DFT results

monoclinic Ga$_{2}$Al$_{5}$ (space group C2/c, no. 15) was studied in DFT (r2SCAN), where its ε$_{2}$^inter(0.5 eV) equals 205, its ε$_{2}$^inter(0.75 eV) equals 94, its ε$_{2}$^inter(1 eV) equals 63, its ε$_{2}$^inter(1.25 eV) equals 64, its ε$_{2}$^inter(1.5 eV) equals 49 and its ε$_{2}$^inter(2 eV) equals 21.